near-interface oxygen interstitial in SiO₂/4H-SiC(1-100), 0.0 Å into the 4H-SiC from interface 2, bonded to 2 Si at charge +1, bonded to 2 Si at charge -2 | HSE06 hybrid DFT (remark: one site in one model; shallow levels aren't counted; the defect moves or rebonds away from this site) | stable charge with the Fermi level at the VBM of 4H-SiC 0.00 e | stable charge with the Fermi level at the CBM of 4H-SiC -2 e